Calculated properties

- Ga$_{3}$InP$_{3}$Sb (11$\bar{2}$0) surface in P3m1, 8.1 Å thin film: r2SCAN meta-GGA surface energy 0.52 J/m²
- FeCo8 in I4/mmm, (100) surface, 11.1 Å film: PET-OMat-S (machine-learned potential) surface energy 2.55 J/m²
- Hf$_{4}$N$_{5}$Ti (110) surface in I4/m, 10.0 Å thin film: MS-B86bl (remark: doubtful: it includes the strain energy of another functional's geometry) surface energy 2.24 J/m²
- AgAuPdSn (110) surface in F$\bar{4}$3m, 4.6 Å thin film: r2SCAN+rVV10 (remark: doubtful: the cells may differ in a second way, such as a distortion that only some of them made, so their differences needn't come from the stated change) surface energy 1.03 J/m²
- CoNb (10$\bar{1}$0) surface in P6$_{3}$/mmc, 12.9 Å thin film: SevenNet-l3i5 (machine-learned potential) surface energy 2.00 J/m²
- KIrF6 in R-3m, (11-20) surface, 11.4 Å film: HISS (remark: doubtful: it includes the strain energy of another functional's geometry) surface energy 0.06 J/m²
- AuBiSr (11$\bar{2}$0) surface in P$\bar{6}$m2, 7.2 Å thin film: PET-OMat-S (machine-learned potential) surface energy 0.49 J/m²
- Ni3GeSi2 in P21/m, (100) surface, 11.4 Å film: SevenNet-0 (machine-learned potential) surface energy 1.25 J/m²
- Ag$_{9}$Cu (110) surface in P4/m, 4.5 Å thin film: HSE06 hybrid DFT (remark: doubtful: it includes the strain energy of another functional's geometry) surface energy 0.95 J/m²
- Ir$_{3}$Rh (0001) surface in P6$_{3}$/mmc, 4.4 Å thin film: HSEsol (remark: doubtful: it includes the strain energy of another functional's geometry) surface energy 2.71 J/m²
- double perovskite La$_{2}$O$_{6}$RhZn (010) surface, 8.5 Å thin film: r2SCAN meta-GGA surface energy 1.31 J/m²
- YScAs in P4/nmm, (100) surface, 8.1 Å film: MS-PBEl (remark: doubtful: it includes the strain energy of another functional's geometry) surface energy 1.14 J/m²
- B$_{3}$Os$_{2}$ (10$\bar{1}$0) surface in P6$_{3}$/mmc, 10.1 Å thin film: DFT (PBEsol) surface energy 2.84 J/m²
- Al$_{3}$CuGe$_{2}$Mg$_{3}$ (10$\bar{1}$0) surface in P$\bar{6}$2m, 17.4 Å thin film: DFT-LDA (remark: doubtful: it includes the strain energy of another functional's geometry) surface energy 0.93 J/m²
- Ge$_{4}$IrPt (110) surface in I4$_{1}$/amd, 4.2 Å thin film: HSE06 hybrid DFT (remark: doubtful: it includes the strain energy of another functional's geometry) surface energy 1.05 J/m²
- CaY$_{8}$ (110) surface in I4/mmm, 15.0 Å thin film: DFT-LDA (remark: doubtful: it includes the strain energy of another functional's geometry) surface energy 1.23 J/m²
- Ca$_{5}$Mg (11$\bar{2}$0) surface in P$\bar{6}$m2, 7.6 Å thin film: PET-OMAD-S (machine-learned potential) surface energy 0.45 J/m²
- AlO$_{3}$V (100) surface in P2$_{1}$/m, 4.9 Å thin film: DFT (PBEsol) (remark: not the ground state) surface energy 1.39 J/m²
- InAl4As2Sb3 in Cm, (010) surface, 4.3 Å film: DFT (PBEsol) surface energy 0.51 J/m²
- CaRu$_{4}$Sn$_{6}$ (001) surface in I$\bar{4}$2m, 9.8 Å thin film: HSE06 hybrid DFT (remark: doubtful: it includes the strain energy of another functional's geometry) surface energy 1.52 J/m²
- Ba4Zn2In in R-3m, (10-11) surface, 9.8 Å film: MS-PBEl (remark: doubtful: it includes the strain energy of another functional's geometry) surface energy 0.24 J/m²
- I$_{5}$In$_{4}$Rb (110) surface in I4/m, 7.7 Å thin film: rVV10 (remark: doubtful: it includes the strain energy of another functional's geometry) surface energy 0.21 J/m²
- Ta3Al2 in P4/mbm, (100) surface, 17.3 Å film: EAM (force field) surface energy 1.06 J/m²
- KSbF6 in Fm-3m, (001) surface, 13.6 Å film: DFT (PBEsol) surface energy 0.07 J/m²
- Ga$_{4}$Ir$_{2}$Sc$_{3}$ (110) surface in C2/m, 7.8 Å thin film: r2SCAN meta-GGA surface energy 1.67 J/m²
- Pb$_{4}$Se$_{3}$Te (110) surface in P4/mmm, 15.5 Å thin film: PET-MAD-S 1.6 (machine-learned potential) surface energy 0.22 J/m²
- Ag$_{2}$SrZn$_{2}$ (100) surface in P4/nmm, 4.5 Å thin film: DFT (PBEsol) surface energy 0.81 J/m²
- Co$_{5}$FeNi$_{12}$ (100) surface in Cmmm, 10.4 Å thin film: MEAM (force field) surface energy 1.98 J/m²
- CsNaPo (100) surface in P4/nmm, 13.4 Å thin film: rSCAN surface energy 0.26 J/m²
- Cu$_{5}$Pt$_{7}$ (010) surface in C2/m, 12.1 Å thin film: HSEsol (remark: doubtful: it includes the strain energy of another functional's geometry) surface energy 2.31 J/m²
- Hg$_{2}$Te$_{3}$Zn (11$\bar{2}$0) surface in P3m1, 4.5 Å thin film: r2SCAN+D3(BJ)-ATM surface energy 0.22 J/m²
- AlCuNiZr (110) surface in F$\bar{4}$3m, 8.6 Å thin film: PET-OMat-S (machine-learned potential) surface energy 1.70 J/m²